Computed values

compound, symmetry, theory, result, measured
zincblende MgTe, -, HSE06 hybrid DFT, a-axis length 6.464 Å, a = 6.42 Å (zincblende)
NaLa2FeO6, R-3, r2SCAN meta-GGA, a-axis length 5.673 Å; c lattice constant 13.18 Å, -